Simulation summary

CdPd2Pt (space group P4/mmm) by r2SCAN meta-GGA => N(E) within ~0.2 eV of EF 0.880 states/eV per atom, mean Fermi speed 4.056 10⁵ m/s, modulus of rigidity (Hill average) 43.05 GPa, polycrystalline Young's modulus (Hill) 119.2 GPa, C11 209.0 GPa, C12 140.5 GPa